Simulation summary

PBEsol+DMFT run on Rh2CdLi3 [Cmmm] finished: maximum dynamically screened moment of a d shell in the paramagnetic state = 0.101 μ_B, maximum short-time (τ = 0) d-shell moment = 1.086 μ_B, m*/m_band = 1.194
vdW-DF2 run on Na2MgSiS4 [I-42m] (remark: without LO-TO splitting) finished: highest optical phonon frequency at Γ = 470 cm^-1
r²SCAN run on ordered BeZnTe1.5S0.5 [Cm] finished: mean clamped-ion dielectric constant = 7.026, static refractive index n(0) averaged over directions = 2.651
LDA run on ordered Ga1.5Al1.5PBi2 [P3m1] (remark: doubtful: it includes the strain energy of another functional's geometry) finished: E_f = 0.0 eV/atom
r2SCAN+rVV10 run on 1T-SiTe2 [P-3m1], +2.4% biaxial strain in the (0001) plane finished: average volume per atom = 29 A^3/atom
WC run on CdAt3 [C2] finished: conduction-band effective mass = 0.24 m_0
PBEsol run on Sc2Se [P-3m1] finished: average volume per atom = 22 A^3/atom
r²SCAN run on MgHf2Au3 [P4/mmm], external pressure of 2.5 GPa (remark: without LO-TO splitting) finished: highest optical phonon frequency at Γ = 243 cm^-1